First-principles data

Within DFT-HSE06, trigonal Cd2YBaLi3Sb4 in P3m1 is found to have a computed least direct gap of 0.65 eV.
Within DFT-HSE06, trigonal potassium niobium telluride (KNbTe2) in P31m is found to have a computed least direct gap of 1.10 eV.
Within DFT-HSE06, hexagonal barium nickelate in P63cm is found to have a computed least direct gap of 3.29 eV.
tetragonal calcium lead telluride (CaPb4Te5) in I4/m was studied in DFT-HSE06, where its computed least direct gap equals 1.69 eV.
Within DFT-HSE06, monoclinic strontium rhodium oxide (SrRh2O4) in P21/m is found to have a computed least direct gap of 3.28 eV.
orthorhombic magnesium zinc sulfide (MgZn4S5) in Imm2 was studied in DFT-HSE06, where its computed least direct gap equals 3.59 eV.
rhombohedral thallium strontium telluride (Tl2SrTe2) in R-3m was studied in DFT-HSE06, where its computed least direct gap equals 1.90 eV and its computed band gap with spin-orbit coupling equals 1.29 eV.
Within DFT-HSE06, triclinic Hf2YbSmSi8C3N11 in P1 (remark: 4f levels left out) is found to have a computed least direct gap of 2.30 eV.
Within r2SCAN+U, monoclinic tribarium tungstate in P21/c is found to have a computed least direct gap of 3.49 eV.
monoclinic TaHfCu6Te7I in Cm was studied in DFT-HSE06, where its computed least direct gap equals 2.08 eV.
Within DFT-HSE06, monoclinic Zn2Sb3As in P21/c is found to have a computed least direct gap of 0.87 eV.
Within r2SCAN+rVV10, monoclinic sodium bismuth oxide (Na11Bi5O11) in Cm is found to have a computed least direct gap of 0.45 eV.
KGaSi7Te12 in P1 was studied in DFT-HSE06, where its computed least direct gap equals 2.47 eV, its computed band gap with spin-orbit coupling equals 2.40 eV, its density equals 3.14 g/cm³ and its energy above competing phases equals 32 meV/atom.
Within DFT-HSE06, orthorhombic lead bismuth selenide (Pb12Bi2Se15) in Cmcm is found to have a computed least direct gap of 0.62 eV.
monoclinic NaLaAg2B2O6 in P21/c was studied in DFT-HSE06, where its computed least direct gap equals 3.61 eV, its density equals 5.19 g/cm³ and its energy above competing phases equals 56 meV/atom.
Sr3W2O9 in C2/c was studied in DFT-HSE06, where its computed least direct gap equals 4.32 eV.
cubic germanium(IV) bromide in P-43m was studied in DFT-HSE06, where its computed least direct gap equals 3.51 eV and its computed band gap with spin-orbit coupling equals 3.39 eV.
Within DFT-HSE06, SmTaO4 in P2/c (remark: 4f levels left out) is found to have a computed least direct gap of 6.02 eV. Measurements on SmTaO4 (C2/c) find an optical gap of 3.68 eV (diffuse reflectance).
Within DFT-HSE06, trigonal lead metaniobate in P-31m is found to have a computed least direct gap of 3.66 eV.
3R-CuYO2 was studied in DFT-HSE06, where its computed least direct gap equals 4.02 eV.
GeO2 in C2/c was studied in B3LYP, where its computed least direct gap equals 5.37 eV, its density equals 4.22 g/cm³ and its energy above competing phases equals 46 meV/atom. As measured, GeO2 (rutile, P42/mnm) has a band gap of 4.68 eV and a density of 6.2777 g/cm³ (298 K, X-ray density).
Within HSEsol, Al3SiBC2 in R3m is found to have a computed least direct gap of 2.00 eV, a density of 3.00 g/cm³ and an energy above competing phases of 139 meV/atom.
tetragonal silver magnesium aluminum selenide (AgMg2AlSe4) in I-42m was studied in DFT-HSE06, where its computed least direct gap equals 2.95 eV and its computed band gap with spin-orbit coupling equals 2.88 eV.
Within DFT-HSE06, tetragonal cesium potassium iodide (CsKI2) in P4/nmm is found to have a computed least direct gap of 4.88 eV.